First-principles data

With r2SCAN0, we obtain for Mg8(IO3)(SO4)7F (Cm) a ΔE_f of -2.06 eV/atom.

With DFT (r2SCAN), we obtain for cubic PdSiSe (P213) a shear modulus G of 62.8 GPa and a Young's modulus of elasticity of 160 GPa.